{"formula": "tetragonal ordered AlP0.2Sb0.8", "sg": "I-4", "xc": "HSE06", "computed energy band gap [eV]": 1.78}
{"formula": "triclinic C20H10N4S2", "sg": "P-1", "case": "P = 3 GPa", "xc": "r²SCAN+D3(BJ)", "lowest zone-center optical phonon frequency (negative if imaginary) [cm⁻¹]": 32.89}
{"formula": "InB2N3", "sg": "P63/m", "xc": "HSE06", "computed min. direct gap [eV]": 3.156}
{"formula": "tetragonal VMn2Ge", "sg": "P4/mmm", "case": "(100) in-plane biaxial strain of +2.4%", "xc": "MACE-MPA-0 (machine-learned potential)", "strain energy [meV atom⁻¹]": 11.15, "mean in-plane normal stress in the tension-positive convention [GPa]": 5.695}